Calculated properties

| Crystal | Space group | System | Theory | Result |
|---|---|---|---|---|
| Se1 Si2 | Cmcm | at T = 300 K | r2SCAN+rVV10 | median heat-carrier speed in the most thermally conductive direction 2.9 km/s; median lifetime of phonons carrying heat along the best-conducting direction 21 ps |
| Hf2 N2 Se1 | P-3m1 | at T = 300 K | r2SCAN | median velocity of phonons carrying heat along the worst-conducting direction 1.5 km/s; median heat-carrier lifetime in the least thermally conductive direction 16 ps |
| Ba1 Ni1 O2 | Cmcm | at T = 600 K | r2SCAN+U | median velocity of phonons carrying heat along the worst-conducting direction 1.9 km/s; median heat-carrier lifetime in the least thermally conductive direction 1.4 ps |
| GeSiAsP | P3m1 | at 300 K | r2SCAN+rVV10 | median heat-carrier speed in the most thermally conductive direction 2.5 km/s; median lifetime of phonons carrying heat along the best-conducting direction 68 ps |
| nickel tetrachloroaluminate (NiAl2Cl8) | C2/c | at T = 300 K | r2SCAN+U+rVV10 | median heat-carrier speed in the most thermally conductive direction 1.8 km/s; median lifetime of phonons carrying heat along the best-conducting direction 4.4 ps |
| BiTe | P-3m1 | at 300 K | r2SCAN+rVV10 | median velocity of phonons carrying heat along the worst-conducting direction 0.68 km/s; median heat-carrier lifetime in the least thermally conductive direction 36 ps |
| calcium zirconate (CaZrO3) | Cmcm | at T = 600 K | r2SCAN | median velocity of phonons carrying heat along the worst-conducting direction 2.4 km/s; median heat-carrier lifetime in the least thermally conductive direction 1.8 ps |
| MnGa4O8 | C2/m | at 600 K | r2SCAN+U | median heat-carrier speed in the most thermally conductive direction 2.8 km/s; median lifetime of phonons carrying heat along the best-conducting direction 3.8 ps |
| As1 Ga1 Ge1 Se1 | P3m1 | at T = 300 K | r2SCAN+rVV10 | median velocity of phonons carrying heat along the worst-conducting direction 0.83 km/s; median heat-carrier lifetime in the least thermally conductive direction 92 ps |
| Ni1 Pt2 Se6 | C2/m | at T = 300 K | r2SCAN+rVV10 | median heat-carrier speed in the most thermally conductive direction 2.1 km/s; median lifetime of phonons carrying heat along the best-conducting direction 41 ps |
| Bi2 Br1 Gd1 O4 | P4/mmm | at T = 600 K | r2SCAN | median velocity of phonons carrying heat along the worst-conducting direction 1.4 km/s; median heat-carrier lifetime in the least thermally conductive direction 22 ps |
| C1 Co1 Y1 | P4_2/mmc | at T = 300 K | r2SCAN | median velocity of phonons carrying heat along the worst-conducting direction 1.6 km/s; median heat-carrier lifetime in the least thermally conductive direction 28 ps |
| Cr1 O1 Te2 Y1 | C2/m | at T = 300 K | r2SCAN | median velocity of phonons carrying heat along the worst-conducting direction 1.1 km/s; median heat-carrier lifetime in the least thermally conductive direction 9.9 ps |
| Mn1 O8 Pd2 Zn2 | C2/m | at T = 300 K | r2SCAN | median heat-carrier speed in the most thermally conductive direction 3.1 km/s; median lifetime of phonons carrying heat along the best-conducting direction 26 ps |
| La2 O5 S2 Zr2 | I4/mmm | at T = 600 K | r2SCAN | median velocity of phonons carrying heat along the worst-conducting direction 2.3 km/s; median heat-carrier lifetime in the least thermally conductive direction 21 ps |
| 2H-tungsten diselenide | - | at T = 600 K | r2SCAN+rVV10 | median velocity of phonons carrying heat along the worst-conducting direction 1.1 km/s; median heat-carrier lifetime in the least thermally conductive direction 47 ps |
| Au1 Cs1 S1 | Cmcm | at T = 300 K | r2SCAN+rVV10 | median velocity of phonons carrying heat along the worst-conducting direction 1.1 km/s; median heat-carrier lifetime in the least thermally conductive direction 7.8 ps |
| I-Cu2WS4 | I-42m | at 300 K | r2SCAN+rVV10 | median heat-carrier speed in the most thermally conductive direction 1.9 km/s; median lifetime of phonons carrying heat along the best-conducting direction 20 ps |
| Cu2 Mg1 O4 | I4_1/amd | at T = 300 K | r2SCAN | median heat-carrier speed in the most thermally conductive direction 3.4 km/s; median lifetime of phonons carrying heat along the best-conducting direction 10 ps |
| Tb2Ti2O5S2 | I4/mmm | at 600 K | r2SCAN | median velocity of phonons carrying heat along the worst-conducting direction 2.9 km/s; median heat-carrier lifetime in the least thermally conductive direction 20 ps |
| Cu1 F5 Sc1 | C2/c | at T = 300 K | r2SCAN | median heat-carrier speed in the most thermally conductive direction 2.8 km/s; median lifetime of phonons carrying heat along the best-conducting direction 1.7 ps |
| iridium tetrafluoride (IrF4) | Fdd2 | at T = 600 K | r2SCAN | median heat-carrier speed in the most thermally conductive direction 1.8 km/s; median lifetime of phonons carrying heat along the best-conducting direction 7.2 ps |
| Fe1 Mg1 O7 P2 | P-1 | at T = 300 K | r2SCAN+U | median velocity of phonons carrying heat along the worst-conducting direction 1.7 km/s; median heat-carrier lifetime in the least thermally conductive direction 6.3 ps |
| Cl2 Nb1 S2 | C2/m | at T = 300 K | r2SCAN+rVV10 | median heat-carrier speed in the most thermally conductive direction 2.9 km/s; median lifetime of phonons carrying heat along the best-conducting direction 15 ps |